freestanding ZrO2 membrane with (-111) faces and 6 cation layers, derived from the monoclinic P21/c polymorph, with 2 H2O taken up on each face, doped with 1 Ti for Zr per 44 Å² cell, dopants in the second cation layer by r2SCAN on r2SCAN+rVV10 geometries (remark: not checked against measurements; sensitive to the arrangement of H) → change on doping in the vacuum-level step (face near the dopants minus far face) 0.19 eV
product complex of the gas-phase protolysis WH2Cp2 + CH3SH → WH2(CH3S)Cp + CpH, in the singlet electronic state by ωB97X-D3(BJ) → H-C distance (bond that the reaction forms) 1.10 Å, H-C Mayer bond order (bond that the reaction forms) 0.95
clean (111) surface of rhodium, F atom (bonded to 3 Rh of the surface; one of 2 alike) of reacted ClF3 (split into Cl (on Rh) and 3 × F (on Rh)), coverage = 1.01/nm2 by PBEsol ΔSCF on r2SCAN+rVV10 geometries (remark: not checked against measurements; other products may be lower) → core-level F 1s binding-energy shift (relative to F bonded to Cl in gaseous ClF3, a mean over 3 such atoms, after adding the adsorbate-free surface's work function) -5.10 eV
Cu2O (Pn-3m), Mg on Cu's site, net spin 1 μB at charge 0 and 0 μB at charge -1, in a metastable form at charge -1 by HISS (remark: it has rearranged away from the named sites; one vibration describes it poorly; such barriers missed their lab check, and real ones can be far lower) → classical capture barrier from the configuration-coordinate curves (electron capture at charge 0) 0.09 eV
monoclinic hafnium oxide, S-vacancy pair (S_{O}–V_{O}), at O sites with 3 Hf neighbors (average 2.08 Å) and 3 Hf neighbors (average 2.08 Å), spin moment 0 μB in the 0 charge state and 1 μB in the -1 charge state, with the 0 charge state in a metastable structure by HISS (remark: one charge is never the lowest (negative U); this method missed its lab check) → transition level above valence band (0/-1) 6.06 eV, transition level below conduction band (0/-1) 0.51 eV
In2O3 (amorphous), O atom (of a hydroxyl; neighbours In at 2.11 Å (which has 6 O), In at 2.20 Å (6 O), In at 2.33 Å (6 O); H at 0.974 Å; 0.97 Å from the defect) at interstitial H (charge +1; as a hydroxyl; nearest metals In at 2.5 Å, In at 2.6 Å, In at 2.6 Å, In at 3.0 Å and In at 3.4 Å) by LAK ΔSCF on r2SCAN geometries (remark: a learned potential made the glass; without the cell's charged background, about 0.2 eV higher per unit of positive charge) → core-level O 1s binding-energy shift (relative to its element's mean in the defect-free film) 2.52 eV
H2O adsorbed on Ru(0001) precovered with 2.5 acac per nm², 1.59 nm² cell, acac: acetylacetonate by rev-vdW-DF2 → net Bader charge on the adsorbate 0.10 e, work function change on adsorption -0.05 eV, highest harmonic wavenumber of the adsorbate 3344 cm-1
amorphous multicomponent oxide with In, Ga and Zn cations in a mole ratio of 10:1:1, Zn atom (bonded to 4 O at 1.86 to 2.18 Å), pristine, quenched model 7 by LAK on r2SCAN geometries (remark: such values missed their lab check; a learned potential made the glass) → quadrupole coupling C_Q of ⁶⁷Zn 50.2 MHz
freestanding ZrO2 membrane with (001) faces and 6 cation layers, derived from the monoclinic P21/c polymorph, 2×1, no adsorbates, 1 Zn_Zr + 1 V_O / 54 Å², dopants in the outermost cation layer by PBEsol on r2SCAN+rVV10 geometries (remark: the same calculation in r2SCAN+rVV10 missed its lab check; the doped film is only metastable with the dopants in the middle) → segregation energy from the film's middle (negative if favorable) -1.630 eV per Zn
α-quartz SiO2(0001) with a surface F density of 9.7 nm⁻², etch step (*O)2SiF2 + HF(g) + NH3(g) → (*O)SiF3 + *OH + NH3(g) (HF breaking the Si-O back bond, with NH3 as the proton's relay), supercell cross-section 1.44 nm² by HSE06-D3(BJ)//r2SCAN+rVV10 (remark: r2SCAN+rVV10 missed its lab check on barriers; a barrierless path may exist; a higher saddle may lie on the way; the saddle covers only a later part of the step) → activation barrier (from the start of the path) 0.23 eV, transition-state energy (relative to the separated reactants) -0.53 eV
clean AlN(10-10), surface N atom (bonded to 3 Al, and to Hf of the adsorbate; level with the adsorbate-free surface's top heavy atom) beside intact adsorbed Hf(NMe2)4, coverage = 0.59/nm2 by r2SCAN ΔSCF on r2SCAN+rVV10 geometries (remark: its lab check passed, but had no case like this; partly dissociated, with a bond stretched by over 18%) → core-level N 1s binding energy (from the vacuum level of the adsorbate-free surface, calibrated to one measured line) 400.87 eV, core-level N 1s binding-energy shift (relative to the substrate's own line) -0.24 eV, initial-state part of the N 1s shift (relative to the substrate's own line) -0.16 eV, final-state (screening) part of the N 1s shift (relative to the substrate's own line) -0.08 eV
Mo(PF3)3 adsorbed on the Si-terminated Mo5Si3(110) surface by rev-vdW-DF2 (remark: this method missed its lab check) → formation energy (against Mo(s), HF(g), PH3(g) and H2(g)) -7.15 eV
4H-SiC (P63mc), Mg on Si's site next to P on C's site, 4H polytype, charge +1, spin 1, on the quasi-cubic site of C and the quasi-cubic site of Si, about Cs symmetry, nucleus: C with 4 Si at 1.87 to 1.90 Å, 2.85 Å from the atom with the most spin, mean of 2 alike by PBEsol on HSE06 geometries → isotropic ¹³C hyperfine coupling a 3.78 MHz, axial ¹³C hyperfine coupling b (A∥ = a + 2b) 2.73 MHz, net spin on the atom (in its Voronoi cell) 0.056 electrons
α-gallium oxide, Zn interstitial defect, +2 charge state, excluding phonon scattering by free carriers, isotropic average by HSE06 (partly with r2SCAN force constants) + T-matrix and Boltzmann transport (remark: the same calculation in r2SCAN missed its lab check on dopants that give free carriers; the defect's scattering is probably a little low) → threshold defect concentration (lowering the lattice thermal conductivity at 300 K by 10%) 4.1e+19 cm⁻³, threshold defect concentration (lowering the lattice thermal conductivity at 300 K by 50%) 7.4e+20 cm⁻³
amorphous phase of GeSe, reaction Ge-Se + HF → Ge-F + H-Se of one molecule with one Ge-Se bond, post-reaction structure for one scissile bond (2.55 Å, chosen for a low TS), attacked Ge center bound to 2 Se, leaving-group Se to 2 Ge at 107° to the scissile bond by r2SCAN+rVV10 (remark: a learned potential made the glass; the attacked bond doesn't fully break) → Bader charge of the attacked Ge 0.99 e, Bader charge of the leaving Se -0.23 e, Bader charge of the molecule's F -0.79 e, Bader charge of the transferred H 0.01 e
interstitial O near the interfaces of HfO2 on an interfacial SiO2 layer on Si(001), 0.8 Å into the Si from interface 1, the upper (001) face of Si against SiO2, bonded to 2 Si at charge 0, bonded to 2 Si at charge -2, Fermi level at the VBM of Si, against O2 molecules by HSE06 (remark: one site in one model; not converged with the cell's size; its depth differs with its charge; not checked against measurements) → formation energy (charge -1) 1.72 eV
monolayer SnSe2 on a polar monolayer of CuBiP2Se6, √3×√3 on 1×1 cells, rotated by 30°, the polar layer strained to fit, the polar layer's dipole towards SnSe2, which lies on its side with the Cu by optB86b-vdW (remark: not checked against measurements) → electrostatic potential step (vacuum above minus below) 0.088 V
Ir(EtCp)(cod) adsorbed on Ir(111) precovered with 5.6 CO per nm², 1.61 nm² cell, cod: 1,5-cyclooctadiene by rev-vdW-DF2 → net Bader charge on the adsorbate 0.51 e, work function change on adsorption -1.45 eV, highest harmonic wavenumber of the adsorbate 3138 cm-1
ZB gallium arsenide, Cr at the Ga position, charge 0, spin 3/2, about C3v symmetry, nucleus: As with 4 Ga at 2.45 to 2.46 Å, 6.18 Å from the atom with the most spin, mean of 6 alike by DD-PBE0 on HSE06 geometries (remark: the isotropic part lacks core polarization) → isotropic ⁷⁵As hyperfine coupling a -0.17 MHz, axial ⁷⁵As hyperfine coupling b (A∥ = a + 2b) -2.07 MHz
TiSi (Pnma), antisite disorder, long-range order parameter 0.75, where 1 is ordered and 0 random, begun with parallel moments by PBEsol (remark: the lattice partly rebuilt itself on relaxing; a cell changed shape, which a film might not allow; relaxed without spin) → mean size of an atom's magnetic moment 0.00 μB, largest size of an atom's magnetic moment 0.02 μB
GaN(10-10), with one NH2 on each top Ga and one H on each top N, reacted O3 (split into H2NO (with NH2 from the slab, with no bond to the surface) and O2 (on Ga)), coverage 1.01 per nm² by r2SCAN on r2SCAN+rVV10 geometries (remark: other products may be lower) → shift of the vacuum level by the adsorbate (relative to the adsorbate-free surface) 0.11 eV
bare Ta(110), ordered monolayer of the phosphonic acid C6H6F9O3P (R-PO(OH)2 → RPO3H* + ½ H2, R = 1H,1H,2H,2H-perfluorohexyl), 3.72 molecules per nm², 2 per cell by rev-vdW-DF2 (remark: not checked against measurements) → reaction energy per molecule (from the uncoated surface and the gas, negative if favourable) -3.40 eV, reaction energy per area (from the uncoated surface and the gas, negative if favourable) -12.7 eV/nm², work function of the uncoated surface 4.99 eV
amorphous multicomponent oxide with In, Ga and Zn cations in a mole ratio of 1:1:4, O atom (bonded to 1 In and 2 Zn; to 1 In and 3 Zn without the defect; 2.88 Å from the defect) at an O vacancy holding one H (charge -1; as H on metal; the missing O was bonded to 1 In and 3 Zn; nearest metals Zn at 1.7 Å, Zn at 1.9 Å, Zn at 2.0 Å, In at 2.4 Å and Zn at 3.6 Å) by r²SCAN (remark: not checked against measurements; a learned potential made the glass; it may ionize in a larger cell; metals trap two of the electrons, and in HSE06 such forms are almost never as stable as charge +1; includes a lasting rearrangement of the glass; without the cell's charged background, about 0.2 eV higher per unit of positive charge; with the core hole its sign may differ) → initial-state O 1s binding-energy shift (relative to its element's mean in the defect-free film) -0.40 eV, initial-state O 1s binding-energy shift (relative to the same atom without the defect) -0.59 eV
niobium disilicide (P6_222), Os interstitial defect by optB86b-vdW on r2SCAN geometries (remark: not checked against measurements) → solution energy (against bulk Os) 3.04 eV
amorphous multicomponent oxide with In, Ga and Zn cations in a mole ratio of 2:3:1, Zn atom (bonded to 4 O at 1.93 to 2.08 Å), pristine, quenched model 5 by r2SCAN with semicore states (remark: such values missed their lab check; a learned potential made the glass; the sign means little, as η is near 1) → quadrupole coupling C_Q of ⁶⁷Zn 17.2 MHz
aluminum antimonide (F-43m), Ba at the Al position by HSE06 (remark: not checked against measurements) → zero phonon line (electron capture at charge 0) 1.08 eV
one excess Co atom in hydrogenated a-SiCN at 21 at.% H, Fermi level at the middle of the band gap by HSE06 on r2SCAN geometries (remark: not checked against measurements; the glass is a bond-switching model; the guest binds to a flaw of the glass in some cells) → most stable charge state 0.00 e
titanium-doped P6₃mc ZnO with 1.39% substitution on the zinc sublattice (5.9×10²⁰ dopant atoms/cm³), periodic dopants in charge state q = 0, undoped lattice parameters from r2SCAN, w/o SOC by r²SCAN (remark: not checked against measurements) → Fermi level above the conduction band edge (undoped host with as many electrons in rigid bands) 1.216 eV, density of states at the Fermi level (undoped host with as many electrons in rigid bands) 2e+21 per eV per cm³
amorphous Si3N4 surface terminated with 4.3 NH2 and 4.3 NH groups per nm², band of the Si-N stretch of NH2 bonded to Si (mixed with the motion of the slab's own bonds; 6 modes per cell), supercell cross-section 1.2 nm² by PBEsol (remark: such values missed their lab check in r2SCAN+rVV10; one small patch, and a learned potential made the glass) → harmonic wavenumber (intensity-weighted mean) 790 cm-1
nickel disilicide(597) slab, structure: fluorite (C1), reconstruction: none, vicinal to: (111), terrace termination: full Si-Ni-Si layer, edge termination: third lowest in PBEsol energy at mid-range μ, least coordinated atom: Ni (CN 4), Si deficiency relative to bulk and terraces: 1 per period by PBEsol (remark: not checked against measurements) → surface energy (chemical potentials midway between the pure elements' limits) 1.44 J/m²
NbOI2-type monolayer NbOI2, biaxially strained by +1%, initialized in a polar state and then relaxed by r²SCAN (remark: not checked against measurements) → lattice constant along the metal-oxygen chain axis 3.955 Å, lattice constant along the halogen-bridged axis 7.625 Å, thickness between its outer atomic planes 4.56 Å, metal dimerization (long minus short metal-metal distance across the halogen bridges) 1.290 Å, in-plane 2D polarization 162 pC/m, effective charge of a metal atom over its polar displacement 9.0 e
gaseous Ru(vtms)(CO)3, name: tricarbonyl(vinyltrimethylsilane)ruthenium by G0W0@ωB97X-D3(BJ)//ωB97X-D3(BJ) (remark: not checked against measurements) → binding energy of occupied level 7 (counted from the highest, with levels of like energy grouped) 11.1 eV, binding energy of occupied level 8 (counted from the highest, with levels of like energy grouped) 11.7 eV, binding energy of occupied level 9 (counted from the highest, with levels of like energy grouped) 13.7 eV, binding energy of occupied level 10 (counted from the highest, with levels of like energy grouped) 13.9 eV, binding energy of occupied level 11 (counted from the highest, with levels of like energy grouped) 14.4 eV, binding energy of occupied level 12 (counted from the highest, with levels of like energy grouped) 14.6 eV